Crystal	Space group	System	Method	Remark	Result
Sr₄MoAlO₈	Cmmm, no. 65	neutral Al self-interstitial (Alᵢ), 28-atom cell	r2SCAN meta-GGA	-	DOS within ~0.4 eV of EF 0.086 states/eV per atom; spin polarization near EF 100 %; total magnetic moment per cell 5 Bohr magnetons
Ta₄Cr₂C₃	P3m1, no. 156	substitutional Nb on the Ta site (Nb_Ta) (site 4 of 4), 1 in 16	HSE06 hybrid DFT	-	DOS within ~0.4 eV of EF 0.295 states/eV per atom
HgO	P3221	Mn substituting for Hg, 1 in 12	rVV10	-	substitutional energy -2.11 eV
Sr₂Bi₂O₂Te₃(010)	C2/m, no. 12	8.5 Å film	DFT (PBEsol)	-	calculated minimum direct band gap 0.904 eV
Zr₃NbN₃(001)	Cmcm, no. 63	9.2 Å film	r2SCAN+SOC	-	surface energy per unit area 1.67 J/m^2
Cs2I3Br	Cm	-	HSE06 hybrid DFT	-	V/N 56.7 Å³ per atom
YbAgBi	P6₃mc, no. 186	substitutional As on the Bi site (As_Bi), 1 in 12	MACE-MPA-0 (machine-learned potential)	-	substitutional energy -0.43 eV
Zr₂TiIr₂In₃(010)	Amm2, no. 38	19.3 Å film	HSE06 hybrid DFT	-	calculated Eg 0.00 eV
ordered Sn₀.₂₅Ge₀.₇₅(100)	C2, no. 5	10.4 Å film, hydrogen-capped	r2SCAN meta-GGA	-	γ (relative to bulk and molecular H₂) 0.362 J/m^2
V2Ir3Pt3	P-6m2	Fe substituting for V (site 2 of 2), 1 in 6	DFT (PBEsol)	-	DOS within ~0.4 eV of EF 0.846 states/eV per atom; spin polarization near EF 0.62 %; total magnetic moment per cell 4.213 Bohr magnetons; largest local magnetic moment (spin contribution) 3.011 Bohr magnetons
Ca₂SnSe₄(010)	Pbam, no. 55	5.8 Å film	PBEsol+D3	doubtful: it includes the strain energy of another functional's geometry	surface energy per unit area 0.85 J/m^2
Bi₄Sb₂Se₄Te₅	P1, no. 1	-	HSE06+D3(BJ)	-	calculated largest spacing between adjacent energy levels near the Fermi level 0.492 eV; calculated ε(lowest unoccupied) − ε(highest occupied) 0.492 eV